First-principles data

When a Ga atom (bonded to 4 O; 3.83 Å from the defect) at interstitial H (charge -1; as H on metal; nearest metals Ga at 1.8 Å, In at 2.0 Å, Ga at 2.9 Å, In at 2.9 Å and In at 3.0 Å) in amorphous InGaZnO4 is calculated with HSE06 on r²SCAN geometries (remark: such values missed their lab check; a learned potential made the glass; usually not the lowest form at this charge), the ⁷¹Ga quadrupole coupling constant (C_Q) is 14.3 MHz.